Crystal & System & Functional & Remark & Result \\
\hline
a free-standing (110) film of 6 cation layers cut from rutile (P42/mnm) TiO2 & 2×1 cell, bare, doped with 1 Ca for Ti and 1 O vacancy per 38 Å² cell, dopants in the outermost cation layer & r²SCAN+rVV10 & not checked against measurements; the k-mesh can miss a band edge & IE (dopant-side face) 6.61 eV; ionisation energy of the far face 7.64 eV; surface electron affinity on the side of the slab closer to the dopants 4.31 eV; electron affinity of the far surface 5.33 eV; calculated band gap Eg (counting any surface states) 2.3 eV \\
a free-standing (0001) film of 2 cation layers cut from wurtzite (P63mc) AlN & 2×2 cell, with 3 × (F⁻ added on the positive face and H⁺ added on the negative face) per 33 Å² cell & one-shot HSE06 on r²SCAN+rVV10 orbitals and geometries & not checked against measurements; sensitive to the arrangement of H; the k-mesh can miss a band edge & IP of the P+ surface 7.63 eV; E_vac − E_CBM at the positive polar face 3.81 eV; P− surface electron affinity 0.73 eV \\
a free-standing (110) film of 6 cation layers cut from rutile (P42/mnm) TiO2 & 2×1 cell, bare, doped with 1 Zr for Ti per 38 Å² cell, dopants in the outermost cation layer & r²SCAN+rVV10 & not checked against measurements; the k-mesh can miss a band edge & IE (dopant-side face) 7.32 eV; ionisation energy of the far face 7.65 eV; surface electron affinity on the side of the slab closer to the dopants 5.01 eV; electron affinity of the far surface 5.33 eV; calculated band gap Eg (counting any surface states) 2.3 eV \\
unsupported 6-cation-layer (001) slab cleaved from ferroelectric o-ZrO2 (Pca21) & polarization along c, 1×2 surface cell, positive and negative polar surfaces bearing 2 OH⁻ and 2 H⁺ respectively, La-doped (2 on Zr sites, with 1 O vacancy, per 53 Å² cell), dopants in the surface cation layer on the negative side & r²SCAN+rVV10 & not checked against measurements; sensitive to the arrangement of H; the k-mesh can miss a band edge & IP of the P+ surface 6.64 eV; ionisation energy I of the surface with negative bound charge 5.27 eV; E_vac − E_CBM at the positive polar face 2.64 eV; P− surface electron affinity 1.27 eV; calculated band gap Eg (counting any surface states) 4.0 eV \\
a free-standing (101) film of 6 cation layers cut from tetragonal (P42/nmc) Hf0.5Zr0.5O2 & indexed on a 3.6 × 3.6 × 5.2 Å cell, Hf and Zr in alternate planes, bare, doped with 1 Be for Hf and 1 O vacancy per 45 Å² cell, dopants in the second cation layer & one-shot HSE06 on r²SCAN+rVV10 orbitals and geometries & not checked against measurements; the doped film is only metastable; the k-mesh can miss a band edge & IE (dopant-side face) 7.00 eV; ionisation energy of the far face 7.89 eV; surface electron affinity on the side of the slab closer to the dopants 1.50 eV; electron affinity of the far surface 2.40 eV; calculated band gap Eg (counting any surface states) 5.5 eV \\
unsupported 6-cation-layer (010) slab cleaved from ferroelectric o-HfO2 (Pca21) & polar axis c, 2×1 cell, bare, doped with 1 Ti for Hf per 53 Å² cell, dopants in the second cation layer at the face with the higher vacuum level before doping & r²SCAN+rVV10 & not checked against measurements; the k-mesh can miss a band edge & E_vac − E_VBM at the face with the higher vacuum level before doping 7.99 eV; ionization energy of the face with the lower pre-doping vacuum level 8.11 eV; χ, face with the higher vacuum level pre-doping 4.69 eV; electron affinity on the side that had the lower vacuum level in the undoped film 4.81 eV; calculated band gap Eg (counting any surface states) 3.3 eV \\
a free-standing (210) film of 8 cation layers cut from antipolar orthorhombic (Pbca) Hf0.5Zr0.5O2 & indexed on a 10.0 × 5.2 × 5.1 Å cell, Hf and Zr in alternate planes, with 6 H2O taken up on each face per 73 Å² cell & one-shot HSE06 on r²SCAN+rVV10 orbitals and geometries & this method missed its lab check; sensitive to the arrangement of H; the k-mesh can miss a band edge & ionisation energy I from bulk Ev at the face with higher E_vac 7.23 eV; IP (bulk VBM, lower-vacuum-level side) 7.07 eV \\
unsupported 6-cation-layer (111) slab cleaved from ferroelectric o-HfO2 (Pca21) & polar axis c, with 1 × (OH⁻ added on the positive face and H⁺ added on the negative face), doped with 1 Al for Hf and 1 interstitial H per 45 Å² cell, dopants in the middle layers & one-shot HSE06 on r²SCAN+rVV10 orbitals and geometries & not checked against measurements; sensitive to the arrangement of H; the k-mesh can miss a band edge & IP of the P+ surface 7.31 eV; ionisation energy I of the surface with negative bound charge 6.99 eV; E_vac − E_CBM at the positive polar face 1.63 eV; P− surface electron affinity 1.31 eV; calculated band gap Eg (counting any surface states) 5.7 eV \\
unsupported 8-cation-layer (011) slab cleaved from ferroelectric o-HfO2 (Pca21) & 4 adsorbed H2O per face in a 37 Å² cell, negative face given 1 H⁺ taken from the positive face, polar direction c & one-shot HSE06 on r²SCAN+rVV10 orbitals and geometries & this method missed its lab check; some molecules are loosely bound and turn easily; sensitive to the arrangement of H; the k-mesh can miss a band edge & E_vac − E_VBM(bulk) at the negative polar surface 7.06 eV \\
freestanding GaN thin film with (110) surfaces and 10 cation layers derived from the Fm-3m rocksalt structure & 5 adsorbed H2O per face in a 2×2 cell (50 Å²) & one-shot HSE06 on r²SCAN+rVV10 orbitals and geometries & not checked against measurements; sensitive to the arrangement of H; the k-mesh can miss a band edge & IP (average of both sides) 4.08 eV; electron affinity E_vac − EC (avg. of both sides) 1.47 eV; calculated band gap Eg (counting any surface states) 2.6 eV \\
a free-standing (101) film of 6 cation layers cut from polar orthorhombic (Pca21) ZrO2 & polar axis c, with 3 H2O taken up on each face and 1 × (H⁺ taken off on the positive face and H⁺ added on the negative face) per 37 Å² cell & HSE06 on r²SCAN+rVV10 geometries & this method missed its lab check; sensitive to the arrangement of H; the k-mesh can miss a band edge & ionisation energy from the bulk band edge (polarisation's positive face) 6.17 eV \\
a free-standing (001) film of 4 cation layers cut from α-PbO2-type (Pbcn) SnO2 & indexed on a 4.7 × 5.7 × 5.2 Å cell, bare & one-shot HSE06 on r²SCAN+rVV10 orbitals and geometries & this method missed its lab check; it may have no barrier to the lower form; only metastable; the k-mesh can miss a band edge & ionisation energy I from bulk Ev (mean of top and bottom faces) 9.32 eV \\
a free-standing (001) film of 6 cation layers cut from polar orthorhombic (Pca21) ZrO2 & polar axis c, 1×2 cell, with 2 × (OH⁻ added on the positive face and H⁺ added on the negative face), doped with 1 Al for Zr and 1 F for O per 53 Å² cell, dopants in the outermost cation layer at the polarization's positive face & r²SCAN+rVV10 & not checked against measurements; sensitive to the arrangement of H; the k-mesh can miss a band edge & IP of the P+ surface 6.74 eV; ionisation energy I of the surface with negative bound charge 5.92 eV; E_vac − E_CBM at the positive polar face 2.52 eV; P− surface electron affinity 1.69 eV; calculated band gap Eg (counting any surface states) 4.2 eV \\
unsupported 6-cation-layer (111) slab cleaved from ferroelectric o-HfO2 (Pca21) & polar along c, 1×2 in-plane supercell, 2 ion pairs adsorbed (OH⁻ on the positive side, H⁺ on the negative side), 2 substitutional lanthanum on hafnium sites and 1 oxygen vacancy per 90 Å² supercell, dopants in the cation plane nearest the positive polar surface & one-shot HSE06 on r²SCAN+rVV10 orbitals and geometries & not checked against measurements; sensitive to the arrangement of H; the k-mesh can miss a band edge & IP of the P+ surface 7.16 eV; ionisation energy I of the surface with negative bound charge 7.05 eV; E_vac − E_CBM at the positive polar face 1.17 eV; P− surface electron affinity 1.06 eV; calculated band gap Eg (counting any surface states) 6.0 eV \\